Computed values

1. Au3Sn4As in Cmmm: DFT-r2SCAN 4s-projected electron count per As site in the occupied bands 1.7, DOS-weighted average of E − EF over occupied As 4s states -10.84 eV, 4p-projected electron count per As site in the occupied bands 3.5, DOS-weighted average of E − EF over occupied As 4p states -3.37 eV